{"formula": "scandium niobium carbide ScNbC2", "sg": "P63/mmc", "case": "(11-20)-oriented surface, 6.4 Å slab", "xc": "PET-MAD-S 1.6 (machine-learned potential)", "surface formation energy [J/m2]": 2.61}
{"formula": "Ag3Al7", "sg": "C2/m", "case": "(110) surface, 5.8 Å film", "xc": "DFT (PBEsol)", "surface formation energy [J/m2]": 0.91}
{"formula": "CaPd2Au4 intermetallic", "sg": "I4/mmm", "case": "(101)-oriented surface, 4.2 Å slab", "xc": "rev-vdW-DF2", "remark": "doubtful: it includes the strain energy of another functional's geometry", "surface formation energy [J/m2]": 1.35}
{"formula": "hafnium ruthenium carbide Hf2Ru6C", "sg": "Fm-3m", "case": "(111)-oriented surface, 18.3 Å slab", "xc": "DFT (PBEsol)", "surface formation energy [J/m2]": 2.83}
{"formula": "Sr2CaAu intermetallic", "sg": "Pnma", "case": "(010)-oriented surface, 15.5 Å slab", "xc": "HSE12s", "remark": "doubtful: it includes the strain energy of another functional's geometry", "surface formation energy [J/m2]": 0.42}
{"formula": "La2Au2Al intermetallic", "sg": "P4/mbm", "case": "(100)-oriented surface, 11.8 Å slab", "xc": "HSE06 hybrid DFT", "remark": "doubtful: it includes the strain energy of another functional's geometry", "surface formation energy [J/m2]": 1.06}
{"formula": "indium gold antimonide InAu2Sb", "sg": "Pmmn", "case": "(100)-oriented surface, 6.6 Å slab", "xc": "DFT-LDA", "remark": "doubtful: it includes the strain energy of another functional's geometry", "surface formation energy [J/m2]": 1.00}
{"formula": "RuPt intermetallic", "sg": "P4/mmm", "case": "(110)-oriented surface, 7.6 Å slab", "xc": "DFT (PBEsol)", "surface formation energy [J/m2]": 2.78}